First-principles data

| compound | system | theory | remark | net Bader charge on the adsorbate [e] | work function change on adsorption [eV] | highest harmonic wavenumber of the adsorbate [cm-1] |
|---|---|---|---|---|---|---|
| H* on Al-terminated RuAl(100) with Cl preadsorbed at a coverage of 5.6 nm⁻² | 1.07 nm² surface supercell | rev-vdW-DF2 | the search may have missed a lower arrangement of the layer | -0.32 | -0.05 | 1818 |